Simulation summary

compound & system & theory & remark & result \\
\hline
gas-phase reaction CH3F → CHF + H2 & - & optB88-vdW//ωB97M-V & the same calculation in ωB97M-V missed its lab check on main-group barriers & activation enthalpy at 298 K (one step) 378.2 kJ/mol \\
the gas-phase reaction In(iPr-fmd)3 + NH3 → In(NH2)(iPr-fmd)2 + HiPr-fmd & iPr-fmd: N,N'-diisopropylformamidinato & PBE0-D3(BJ) & not checked against measurements; the saddle lies below the separated products; the barrier from the reactants' complex may be much higher & activation enthalpy at 298 K (one step, from separated reactants) -8.2 kJ/mol; activation entropy at 298 K and 1 bar (one step, from separated reactants) -139 J/(mol K) \\
gas-phase reaction Ru(EtCp)2 + C6H5OH → Ru(OC6H5)(EtCp) + EtCpH & second reactant: a molecular model of a phenolic hydroxyl; surface modeled: an oxidised carbon mask, or a resist; EtCpH: 1-ethylcyclopentadiene & PBE0-D3(BJ)//ωB97X-D3(BJ) & not checked against measurements; the saddle lies below the separated products & activation enthalpy at 298 K (from separated reactants, singlet path) 174.7 kJ/mol \\
gas-phase reaction SiH2(NEt2)2 → SiH(NEt2) + HNEt2 & - & r2SCAN-D4//PBE0-D3(BJ) & not checked against measurements & activation enthalpy at 298 K (one step) 260.8 kJ/mol \\
gas-phase reaction SiH3(iPr) → SiH2 + C3H8 & - & ωB97M(2)//PBE0-D3(BJ) & the same calculation in ωB97M-V missed its lab check & activation enthalpy at 298 K (one step) 287.1 kJ/mol \\
gas-phase reaction CrO2(NMe2)2 → CrO2H(NMe2) + MeN=CH2 & - & ωB97M-V//PBE0-D3(BJ) & not checked against measurements & activation enthalpy at 298 K (one step) 216.2 kJ/mol; Gibbs energy of activation at 298 K and 1 bar (one step) 219 kJ/mol; Gibbs energy of activation at 500 K and 1 bar (one step) 219 kJ/mol; Gibbs energy of activation at 700 K and 1 bar (one step) 219 kJ/mol \\
gas-phase reaction ZnH(OiPr) → ZnH2 + Me2CO & - & PBE0-D3(BJ) & not checked against measurements & activation enthalpy at 298 K (one step) 126.1 kJ/mol; activation entropy at 298 K and 1 bar (one step) -5 J/(mol K) \\
gas-phase reaction AsH3 + H2O → AsH2(OH) + H2 & - & ωB97M(2)//PBE0-D3(BJ) & not checked against measurements; the barrier from the reactants' complex may be much higher & activation enthalpy at 298 K (one step, from separated reactants) 252.2 kJ/mol \\
the gas-phase reaction Al(CH3CH(CH3)O)(CH3)2 + Si(OH)(OSiH3)3 → Al(OSi(OSiH3)3)(CH3CH(CH3)O)(CH3) + CH4 & second reactant: a molecular model of a lone silanol; surface modeled: silica & ωB97M-V//ωB97X-D3(BJ) & not checked against measurements & activation enthalpy at 298 K (from separated reactants, singlet path) -42.2 kJ/mol \\
homogeneous gas reaction GeCl$_2$ + H → GeCl + HCl (abstraction by H) & - & ωB97M-V//ωB97X-D3(BJ) & this method missed its lab check on activation energies & activation enthalpy at 298 K (from separated reactants, doublet path) -9.3 kJ/mol \\
the gas-phase reaction SiH2(NEt2)2 → SiH3(NEt2) + EtN=CHMe & - & CCSD(T)//PBE0-D3(BJ) & not checked against measurements & activation enthalpy at 298 K (one step) 298.8 kJ/mol \\
gas-phase reaction MoOCl4 + SiH3OH → MoO(OSiH3)Cl3 + HCl & second reactant: a molecular model of a lone silanol, in its smallest model; surface modeled: silica & ωB97M-V//ωB97X-D3(BJ) & not checked against measurements & activation enthalpy at 298 K (from separated reactants, singlet path) 12.1 kJ/mol \\